DFT results

Task: estimate the RPBE//r²SCAN+rVV10 result for a neutral S atom on N's site in clean In-adatom InN(0001)-(2×2) surface (in-plane supercell area 1.30 nm²) (remark: r2SCAN+rVV10 missed its lab check; the polar slab has an unscreened field).
Answer: segregation energy from the sixth atomic layer to the second atomic layer, negative if favourable -1.04 eV and fourth-layer segregation energy, referenced to the sixth layer, negative if favourable -0.23 eV

Q: What does HSE06-D3(BJ)//r²SCAN+rVV10 give for a neutral Ge atom on Ga's site in GaN(000-1) with adsorbed H (θ_H = 0.75 ML, cell area 1.05 nm²) (remark: r2SCAN+rVV10 missed its lab check; its electronic state is in doubt; the polar slab has an unscreened field)?
A: The segregation energy from the sixth atomic layer to the second atomic layer, negative if favourable is -0.06 eV and the fourth-layer segregation energy, referenced to the sixth layer, negative if favourable is -0.03 eV.

Q: What does r²SCAN+rVV10 give for a neutral Sb atom on Ge's site in clean Ge(111)-(2×2) adatom reconstruction (in-plane supercell area 1.66 nm²) (remark: this method missed its lab check; its electronic state is in doubt)?
A: The segregation energy from the sixth atomic layer to the second atomic layer, negative if favourable is -0.66 eV.

Task: estimate the RPBE//r²SCAN+rVV10 result for a neutral Sn atom on Ga's site in clean GaAs(111)B(2×2) slab (in-plane supercell area 1.66 nm²) (remark: r2SCAN+rVV10 missed its lab check).
Answer: segregation energy from the sixth atomic layer to the second atomic layer, negative if favourable -0.26 eV and fourth-layer segregation energy, referenced to the sixth layer, negative if favourable -0.08 eV